Calculated properties

[r2SCAN] TaBe3N3 [P63/mmc], (10-12)-oriented surface: surface energy σ = 2.29 J/m²
[r2SCAN] AgBa24N8F23 [P1], (110)-oriented surface: surface energy σ = 0.28 J/m²